beta-Ga2O3 (C2/m), Be on Ga's site, on the Ga site with 4 O neighbours at a mean 1.84 Å, net spin 1 μB at charge 0 and 0 μB at charge -1 by r2SCAN meta-GGA (remark: such values missed their lab check) → effective phonon frequency ħΩ for charge state 0 in the 0/-1 configuration coordinate diagram 30 meV, reorganisation energy λ for q = -1, starting at the q = 0 equilibrium geometry 1.18 eV, Huang-Rhys parameter for charge state -1, from the relaxed geometry of charge state 0 24, effective phonon frequency ħΩ for charge state -1 in the 0/-1 configuration coordinate diagram 43 meV, emission bandwidth at 0 K for electron capture by a center of charge 0 0.61 eV
cubic scandium oxide (Ia3̄), scandium vacancy (V_Sc), at the Sc site with 6 O neighbors (average distance 2.12 Å), spin moment 0 μB in the -1 charge state and 1 μB in the -2 charge state, with the -2 charge state in a metastable structure by r2SCAN meta-GGA (remark: one charge is never the lowest (negative U); one vibration describes it poorly; such values missed their lab check) → effective phonon frequency ħΩ for charge state -1 in the -1/-2 configuration coordinate diagram 101 meV, Huang-Rhys parameter for charge state -2, from the relaxed geometry of charge state -1 88, effective phonon frequency ħΩ for charge state -2 in the -1/-2 configuration coordinate diagram 41 meV
monoclinic hafnium oxide (P2₁/c), indium-for-hafnium substitution paired with a niobium-for-hafnium substitution (In_Hf–Nb_Hf), overall spin moment 1 μB when the defect charge is +1, 0 μB when it is 0 by HISS (remark: such values missed their lab check) → effective phonon frequency ħΩ for charge state +1 in the +1/0 configuration coordinate diagram 28 meV, reorganisation energy λ for q = 0, starting at the q = +1 equilibrium geometry 1.44 eV, Huang-Rhys parameter for charge state 0, from the relaxed geometry of charge state +1 42, effective phonon frequency ħΩ for charge state 0 in the +1/0 configuration coordinate diagram 30 meV, emission bandwidth at 0 K for electron capture by a center of charge +1 0.55 eV
cadmium telluride (CdTe), tellurium vacancy (V_Te), overall spin moment 1 μB when the defect charge is +1, 0 μB when it is 0 by r2SCAN meta-GGA (remark: one charge is never the lowest (negative U); one vibration describes it poorly; such values missed their lab check) → effective phonon frequency ħΩ for charge state +1 in the +1/0 configuration coordinate diagram 5 meV, Huang-Rhys parameter for charge state 0, from the relaxed geometry of charge state +1 86, effective phonon frequency ħΩ for charge state 0 in the +1/0 configuration coordinate diagram 13 meV
sinoite (disilicon dinitride oxide), iron-for-silicon substitution (Fe_Si), overall spin moment 3 μB when the defect charge is +1, 4 μB when it is 0 by HSE06 hybrid DFT (remark: the spin is unsure; such values missed their lab check) → effective phonon frequency ħΩ for charge state +1 in the +1/0 configuration coordinate diagram 49 meV, reorganisation energy λ for q = 0, starting at the q = +1 equilibrium geometry 0.72 eV, Huang-Rhys parameter for charge state 0, from the relaxed geometry of charge state +1 10, effective phonon frequency ħΩ for charge state 0 in the +1/0 configuration coordinate diagram 56 meV, emission bandwidth at 0 K for electron capture by a center of charge +1 0.59 eV
germanium (Ge), substitutional bismuth paired with substitutional phosphorus (Bi_Ge–P_Ge), overall spin moment 1 μB when the defect charge is +1, 0 μB when it is 0 by r2SCAN meta-GGA (remark: one charge is never the lowest (negative U); it has rearranged away from the named sites; one vibration describes it poorly; such values missed their lab check) → effective phonon frequency ħΩ for charge state +1 in the +1/0 configuration coordinate diagram 13 meV, effective phonon frequency ħΩ for charge state 0 in the +1/0 configuration coordinate diagram 14 meV
tetragonal strontium titanate, magnesium-for-titanium substitution (Mg_Ti), overall spin moment 1 μB when the defect charge is -1, 0 μB when it is -2 by HSE06 hybrid DFT (remark: one charge is never the lowest (negative U); depends on the cell's size; may include a distortion of the host itself; such values missed their lab check) → effective phonon frequency ħΩ for charge state -1 in the -1/-2 configuration coordinate diagram 31 meV, reorganisation energy λ for q = -2, starting at the q = -1 equilibrium geometry 1.43 eV, Huang-Rhys parameter for charge state -2, from the relaxed geometry of charge state -1 35, effective phonon frequency ħΩ for charge state -2 in the -1/-2 configuration coordinate diagram 36 meV, emission bandwidth at 0 K for electron capture by a center of charge -1 0.65 eV
silicon (Si), platinum at an interstitial site (Ptᵢ), overall spin moment 1 μB when the defect charge is +1, 0 μB when it is 0 by HSE06 hybrid DFT (remark: such values missed their lab check) → effective phonon frequency ħΩ for charge state +1 in the +1/0 configuration coordinate diagram 25 meV, reorganisation energy λ for q = 0, starting at the q = +1 equilibrium geometry 0.11 eV, Huang-Rhys parameter for charge state 0, from the relaxed geometry of charge state +1 4.4, effective phonon frequency ħΩ for charge state 0 in the +1/0 configuration coordinate diagram 24 meV, emission bandwidth at 0 K for electron capture by a center of charge +1 0.13 eV
monoclinic ZrO2 (P21/c), Cd on Zr's site, net spin 2 μB at charge +2 and 1 μB at charge +1 by r2SCAN meta-GGA (remark: the same atoms are lower as another defect; one charge would lose its carrier to a band; depends on the cell's size; such values missed their lab check) → effective phonon frequency ħΩ for charge state +2 in the +2/+1 configuration coordinate diagram 28 meV, reorganisation energy λ for q = +1, starting at the q = +2 equilibrium geometry 0.32 eV, Huang-Rhys parameter for charge state +1, from the relaxed geometry of charge state +2 4.6, effective phonon frequency ħΩ for charge state +1 in the +2/+1 configuration coordinate diagram 34 meV, emission bandwidth at 0 K for electron capture by a center of charge +2 0.38 eV
IGZO (InGaZnO₄) (P2/m), aluminum-for-gallium substitution paired with fluorine at an interstitial site (Al_Ga–Fᵢ), cation-ordered cell, M = 3 μB at charge +2, M = 2 μB at charge +1 by DD-r²SCAN (remark: the same atoms are lower as another defect; such values missed their lab check) → effective phonon frequency ħΩ for charge state +2 in the +2/+1 configuration coordinate diagram 24 meV, reorganisation energy λ for q = +1, starting at the q = +2 equilibrium geometry 1.48 eV, Huang-Rhys parameter for charge state +1, from the relaxed geometry of charge state +2 44, effective phonon frequency ħΩ for charge state +1 in the +2/+1 configuration coordinate diagram 30 meV, emission bandwidth at 0 K for electron capture by a center of charge +2 0.51 eV
hexagonal lanthanum oxide (P3̄m1), carbon-for-oxygen substitution (C_O), μ_tot(q = +5) = 1 μB, μ_tot(q = +4) = 0 μB, q = +5 in a metastable atomic configuration by r2SCAN meta-GGA (remark: it has rearranged away from the named sites; one charge is never the lowest (negative U); an unsure charge correction; one charge would lose its carrier to a band; such values missed their lab check) → effective phonon frequency ħΩ for charge state +5 in the +5/+4 configuration coordinate diagram 24 meV, reorganisation energy λ for q = +4, starting at the q = +5 equilibrium geometry 1.44 eV, Huang-Rhys parameter for charge state +4, from the relaxed geometry of charge state +5 40, effective phonon frequency ħΩ for charge state +4 in the +5/+4 configuration coordinate diagram 32 meV, emission bandwidth at 0 K for electron capture by a center of charge +5 0.55 eV
indium phosphide (InP), palladium-for-indium substitution (Pd_In), overall spin moment 2 μB when the defect charge is +1, 3 μB when it is 0 by HISS (remark: the same atoms are lower as another defect; the spin is unsure; such values missed their lab check) → effective phonon frequency ħΩ for charge state +1 in the +1/0 configuration coordinate diagram 15 meV, reorganisation energy λ for q = 0, starting at the q = +1 equilibrium geometry 0.17 eV, Huang-Rhys parameter for charge state 0, from the relaxed geometry of charge state +1 8.8, effective phonon frequency ħΩ for charge state 0 in the +1/0 configuration coordinate diagram 17 meV, emission bandwidth at 0 K for electron capture by a center of charge +1 0.15 eV
low quartz (silica), aluminum-for-silicon substitution paired with a tin-for-silicon substitution (Al_Si–Sn_Si), μ_tot(q = +1) = 2 μB, μ_tot(q = 0) = 1 μB, q = 0 in a metastable atomic configuration by HISS (remark: such values missed their lab check) → effective phonon frequency ħΩ for charge state +1 in the +1/0 configuration coordinate diagram 28 meV, reorganisation energy λ for q = 0, starting at the q = +1 equilibrium geometry 1.75 eV, Huang-Rhys parameter for charge state 0, from the relaxed geometry of charge state +1 44, effective phonon frequency ħΩ for charge state 0 in the +1/0 configuration coordinate diagram 35 meV, emission bandwidth at 0 K for electron capture by a center of charge +1 0.69 eV